First-principles data

c-indium oxide, Mg replacing In neighboring Mg replacing In, charge -1, spin 1/2, on the In site with 6 O at a mean 2.18 Å and the In site with 6 O at a mean 2.19 Å, about C1 symmetry, nucleus: In with 6 O at 2.14 to 2.24 Å, 4.69 Å from the atom with the most spin by r2SCAN on HSE06 geometries (remark: this charge is never the stable one) -> ¹¹⁵In nuclear quadrupole coupling constant -80.6 MHz, net spin within the atom's Voronoi cell 0.002 electrons